Computed values

compound & space group & case & functional & net magnetic moment μ [Bohr magnetons per atom] \\
\hline
monoclinic Cr$_2$O$_2$Se$_2$Zn & Cm & magnetic moments reversed on every other (010) plane & PBEsol+U & 0.0 \\